{"compound": "delafossite AgRhO2", "space_group": "No. 166", "method": "r2SCAN+rVV10", "V/N [Å³/atom]": 13}
{"compound": "C4 Nb4 Sn1 W1", "space_group": "No. 187", "method": "PBEsol, at 300 K with vibrations", "PBEsol volume at room temperature including vibrational effects [Å³/atom]": 12.64}
{"compound": "Ga2 Ge1 Te1", "space_group": "No. 115", "method": "r²SCAN", "formation energy [eV/atom]": -0.2}
{"compound": "Au2 In1 S4 Sc1", "space_group": "No. 10", "method": "r²SCAN", "volumetric mass density [g/cm^3]": 6.03, "decomposition energy (negative if stable) [meV per atom]": 28}
{"compound": "LiHoAl2", "space_group": "Fm-3m", "method": "r²SCAN", "volumetric mass density [g/cm^3]": 4.74, "decomposition energy (negative if stable) [meV per atom]": 195, "N(EF) [per eV per atom]": 0.26}
{"compound": "Cs2 Mo3 O10", "space_group": "No. 15", "method": "r²SCAN", "volumetric mass density [g/cm^3]": 4.05, "decomposition energy (negative if stable) [meV per atom]": -8, "cohesion energy [eV/atom]": 5.33}
{"compound": "Os2 Pr1 Si2", "space_group": "No. 139", "method": "r²SCAN", "volumetric mass density [g/cm^3]": 10.92, "decomposition energy (negative if stable) [meV per atom]": -94, "N(EF) [per eV per atom]": 0.45}
{"compound": "Ca1 F2 H1 Rb1", "space_group": "No. 123", "method": "r2SCAN+rVV10", "formation energy [eV/atom]": -2.7}
{"compound": "Pb4SCl6", "space_group": "Imm2", "method": "HSE", "calculated band-gap energy [eV]": 3.1, "experimental value": "optical gap 2.5 eV (Pb4SeBr6 type, reflection spectra)"}
{"compound": "Be1 Pd3", "space_group": "No. 62", "method": "r2SCAN, from the Fermi surface", "⟨ωp⟩ [eV]": 3.87}
{"compound": "Cs2PbO3", "space_group": "Cmcm", "method": "r²SCAN", "calculated smallest direct gap [eV]": 2.05}
{"compound": "As1 Au1 Ca1 O4", "space_group": "No. 63", "method": "r²SCAN", "volumetric mass density [g/cm^3]": 6.34, "decomposition energy (negative if stable) [meV per atom]": 154, "cohesion energy [eV/atom]": 4.48}